Computed values

compound, space group, functional, result, lab value
BaHgSe2, Pmc2_1, r2SCAN meta-GGA, crystal density 6.47 g/cc; E_hull (compound itself excluded from the hull) -24 meV atom⁻¹; cohesive energy 3.25 eV/atom, -
AlIr2Nb, Fm-3m, r2SCAN meta-GGA, crystal density 13.69 g/cc; E_hull (compound itself excluded from the hull) 274 meV atom⁻¹; cohesive energy 6.67 eV/atom, -
Be4CdTe5, I-4m2, r²SCAN+rVV10, crystal density 5.31 g/cc; E_hull (compound itself excluded from the hull) 34 meV atom⁻¹; cohesive energy 3.38 eV/atom, -
CsCl-type rhodium aluminide, -, r2SCAN meta-GGA, crystal density 8.17 g/cc; E_hull (compound itself excluded from the hull) -177 meV atom⁻¹; cohesive energy 5.68 eV/atom; density of states at the Fermi energy 0.22 per eV per atom, density = 8.1 g/cm³ (X-ray)